First-principles data

- CuCd2AlSe4 (I-42m): HSE06 calculated Eg^dir 1.762 eV
- HgB2C8N8 (P-3m1), -1.5% biaxial strain in the (0001) plane: PBEsol0 calculated Eg^dir 7.123 eV
- NaKO (R3m): HSEsol calculated Eg^dir 2.902 eV
- Zn5S2SeTe2 (Cm), -1% biaxial strain in the (001) plane: AM05 calculated Eg^dir 0.931 eV
- CdCN2 (R-3m), -0.8% biaxial strain in the (11-20) plane: DD-RSH-CAM calculated Eg^dir 4.434 eV
- alpha-Ga2O3 (R-3c), +4.5% uniaxial strain along [1-100], other dimensions held: RS-DDH calculated Eg^dir 4.825 eV; vs experiment: unstrained Ga2O3 (α (corundum), R-3c): smallest direct gap = 5.3 eV
- Zr2SnS6 (P-3m1): M06-SX calculated Eg^dir 2.772 eV
- ScSeF (C2/m), +1.5% biaxial strain in the (001) plane: LMBJ calculated Eg^dir 2.545 eV
- GeSiO4 (I41md), +2% uniaxial strain along [110]: PBEsol calculated Eg^dir 2.983 eV
- H (Pa-3), at 2 GPa: RS-DDH calculated Eg^dir 14.56 eV; vs experiment: H2 (solid, P63/mmc) at ambient pressure: optical gap = 11.1 eV (solid hydrogen, absorption edge, approximate)
- Al2B5N6P (R3m), +3% biaxial strain in the (0001) plane, other dimensions held: HSE06 calculated Eg^dir 2.171 eV, ΔE vs. the undeformed cell 27.83 meV/atom, average in-plane normal stress (+ tensile, − compressive) 17.54 GPa
- TeO3 (R-3c), -0.8% uniaxial strain along [0001]: r2SCAN+D3(BJ) calculated Eg^dir 2.104 eV
- Sn4S7Se (Cm): r2SCAN calculated Eg^dir 1.352 eV
- B2NP (Pmc21), -1.2% biaxial strain in the (100) plane: TASK calculated Eg^dir 1.187 eV
- CsLi2Sb (R-3m): r2SCANh calculated Eg^dir 1.396 eV
- CuAgGa2Se2Te2 (P1), on the lattice of CuAgAl2Se2Te2: LDA (remark: doubtful: the gap is so narrow that the bands may be crossed or inverted) calculated Eg^dir 0.102 eV